Computed values

## low quartz (silicon dioxide), C-Li pair (C_O–Li_i), net magnetization 1 μB (q = 0), 0 μB (q = -1)
HSE results
remark: such barriers missed their lab check, and real ones can be far lower
classical electron trapping barrier from configuration-coordinate potential energy curves, defect charge 0 before capture: 1.03 eV
non-radiative electron-capture barrier by Marcus theory, starting from charge state 0: 1.07 eV
Marcus barrier for hole capture in charge state -1: 2.00 eV